LDA predicts that Cu2Ni3Sn2 (Cm) (+3% shear strain between [100] and [010]) has a DOS within ~0.2 eV of E$_F$ of 0.642 states/eV per atom. PBEsol+DMFT gives TiCuAgF$_8$ (#156) a maximum long-time d-shell magnetic moment in the paramagnetic phase of 0.983 Bohr magnetons, a maximum equal-time d-shell moment of 0.994 Bohr magnetons and a quasiparticle mass renormalization of 1.000. HSE06 predicts that Ca$_2$ZnAsSb (#36) has a crystallographic density D$_x$ of 4.404 g/cm³, a mean nearest-neighbor separation of 2.799 Å, a lattice parameter along the a axis of 4.381 Å, a cell length b of 16.98 Å, a unit cell dimension c of 6.940 Å and an average first-shell bond length around the Ca site of 3.321 Å. r2SCAN predicts that MgHg$_2$ZnTe$_4$ (#115) has a harmonic mean of the directional hole effective masses of 0.162 mₑ, a G$_H$ of 15.56 GPa, an isotropic Young's modulus in the Voigt–Reuss–Hill (VRH) scheme of 41.50 GPa, a C11 of 67.23 GPa and a C12 of 22.50 GPa. SevenNet-l3i5 (machine-learned potential) predicts that RbK2Yb3S6 (C2/m) has a G$_H$ of 10.79 GPa, an isotropic Young's modulus in the Voigt–Reuss–Hill (VRH) scheme of 29.09 GPa, a Poisson's ratio (Voigt–Reuss–Hill average) of 0.348, a speed of sound (longitudinal, polycrystalline) of 3.268 km s⁻¹, an aggregate shear-wave velocity V$_S$ of 1.576 km s⁻¹ and a Debye temperature from elastic constants of 173.9 K. LDA predicts that CrFe3Se4 (P-43m) (remark: doubtful: it includes the strain energy of another functional's geometry) has a formation energy per atom of -0.05 eV atom⁻¹. r2SCAN gives Ag$_2$Te$_2$Se (#12) (-4.5% equibiaxial strain in (001)) (remark: doubtful) a strain energy of 17.55 meV atom⁻¹. r2SCAN gives CuAgSbO$_3$ (#7) (under 2.5 GPa pressure) (remark: doubtful) a harmonic mean of the directional hole effective masses of 2.576 mₑ. PBEsol gives MnFe$_6$Al$_5$ (#65) (-3% equibiaxial strain in (001)) (remark: doubtful) a magnetic moment of 0.34 Bohr magnetons per atom. r2SCAN gives Au$_3$Mg$_4$ (#139) (+2.4% equibiaxial strain in (110)) a DOS within ~0.2 eV of E$_F$ of 0.299 states/eV per atom, a strain energy of 9.906 meV atom⁻¹ and a mean biaxial stress (tension positive) of 3.344 GPa. PBEsol gives Co$_4$Ag$_3$Al (#8) a crystallographic density D$_x$ of 9.248 g/cm³, a mean nearest-neighbor separation of 2.485 Å, a lattice parameter along the a axis of 8.985 Å, a cell length b of 2.748 Å, a unit cell dimension c of 8.919 Å and a cell angle beta (conventional cell) of 107.0 °. SCAN+rVV10 gives PbH$_4$ (#217) (remark: doubtful) a harmonic mean of the directional hole effective masses of 0.771 mₑ. r²SCAN+rVV10 gives Sn$_3$ZnO$_4$ (#38) a formation energy per atom of -1.37 eV atom⁻¹. LDA predicts that C$_3$FN (#11) (under 3 GPa pressure) has a CBM effective mass of 1.41 mₑ. LAK gives Pb$_6$S$_2$SeTe$_3$ (#12) (remark: doubtful) a harmonic mean of the directional hole effective masses of 0.185 mₑ. PET-MAD-S 1.6 (machine-learned potential) gives Ba2GaSe (Cmcm) a softest optical mode frequency at q = 0 (negative if unstable) of 35.19 cm^-1. r2SCAN gives D019 MoIr$_3$ a DOS within ~0.2 eV of E$_F$ of 0.577 states/eV per atom. WC gives W2MnRu3 (P4/mmm) (remark: not the ground state) a formation energy per atom of 0.08 eV atom⁻¹. PBEsol predicts that a freestanding sheet of Bi$_2$O$_2$ClBr (biaxial strain ε$_∥$ = -2%) (remark: without LO-TO splitting) has a highest-frequency Γ mode without LO–TO splitting of 542 cm^-1. r2SCAN predicts that RbK2P (Fm-3m) has a lattice parameter along the a axis of 7.987 Å, a crystallographic density D$_x$ of 2.538 g/cm³ and a mean nearest-neighbor separation of 3.458 Å. HSE06 gives Gd$_2$Mn$_2$O$_7$ (#12) (under uniaxial strain of -3.6% in the [100] direction, other dimensions fixed) a calculated band gap of 0.00 eV. SevenNet-l3i5 (machine-learned potential) gives Cr$_8$Co (#139) (under uniaxial strain of +2.4% in the [100] direction, other dimensions fixed) a strain energy of 5.387 meV atom⁻¹ and an applied uniaxial stress (σ > 0 for tension) of 6.064 GPa. r2SCAN predicts that Mn2N (Pbcn) (no spin) has a DOS within ~0.4 eV of E$_F$ of 1.300 states/eV per atom and an energy relative to the FM-initialized state of 608.7 meV per Mn atom. PBEsol predicts that NiCuF6 (R-3) has an atomic volume of 11.0 Å^3/atom.